Compound & Symmetry & Case & Method & Frequency of the lowest Γ-point optical mode (negative values denote imaginary frequencies) [cm⁻¹] \\
\hline
barium strontium titanium oxide (Ba$_{2}$SrTi$_{3}$O$_{9}$) & Cmmm & - & PBE & -212.8 \\
fluorite-type ScH2 & Fm-3m & +3% biaxial strain in the (001) plane & PET-OMAD-S (machine-learned potential) & 995.9 \\
MoSSe & P-6m2 & +6.75% shear strain between [11-20] and [1-100] & LDA & 30.27 \\
hafnium titanium carbide (HfTiC$_{2}$) & Pmmn & - & PET-OMAD-S (machine-learned potential) & 141.9 \\